DFT results

ordered Mg$_{0.5}$Zn$_{0.5}$Se (space group No. 8), -2.4% axial strain in the [001] direction by DFT-PBEsol => first-shell Mg bond distance (max.) 2.566 angstrom, mean strain normal to the load axis 0.821 %
NaMgBO$_{3}$ (space group No. 15), +0.5% axial strain in the [100] direction by DFT-PBE => first-shell Mg bond distance (max.) 2.137 angstrom, mean strain normal to the load axis -0.071 %
MgSnGe$_{2}$N$_{4}$ (space group No. 8), under 20 GPa pressure by DFT-r2SCAN => first-shell Mg bond distance (max.) 2.109 angstrom, relative change in volume ΔV/V$_{0}$ -12.78 %
magnesium selenate (space group No. 63), (001) plane strained biaxially by +3% by DFT-PBE => first-shell Mg bond distance (max.) 2.216 angstrom, strain perpendicular to the (001) plane -1.833 %
olivine magnesium orthosilicate, under 2.5 GPa pressure by DFT-r2SCAN => first-shell Mg bond distance (max.) 2.185 angstrom, relative change in volume ΔV/V$_{0}$ -1.795 %
high-temperature clinoenstatite (magnesium metasilicate) (space group No. 15), -1% axial strain in the [010] direction by DFT-PBEsol => first-shell Mg bond distance (max.) 2.271 angstrom, mean strain normal to the load axis 0.277 %
MgPb (space group No. 51), +1% axial strain in the [010] direction by DFT-PBEsol => first-shell Mg bond distance (max.) 3.830 angstrom
MgZn$_{2}$O$_{3}$ (space group No. 8), (001) plane strained biaxially by -1.5% by DFT (LDA) => first-shell Mg bond distance (max.) 1.946 angstrom, strain perpendicular to the (001) plane 1.749 %
karrooite (MgTi2O5) (space group Cmcm), +1% biaxial strain in the (001) plane by DFT-PBE => first-shell Mg bond distance (max.) 2.219 angstrom, strain perpendicular to the (001) plane -0.760 %
Mg$_{3}$GeO$_{4}$ (space group No. 8), under 3 GPa pressure by rev-vdW-DF2 => first-shell Mg bond distance (max.) 2.220 angstrom, relative change in volume ΔV/V$_{0}$ -3.019 %
orthorhombic MgSiN2 (space group Pna21), +2% biaxial strain in the (010) plane by DFT-PBEsol => first-shell Mg bond distance (max.) 2.150 angstrom, strain perpendicular to the (010) plane -1.610 %